Computed values

| formula | symmetry | system | method | mean density of states in a window of roughly ±0.4 eV centred on EF [states/eV per atom] |
|---|---|---|---|---|
| Ca3Lu2Ni6Y | Cmmm | at the lattice parameters of Ca3YLu2Rh6 | BEEF-vdW | 0.602 |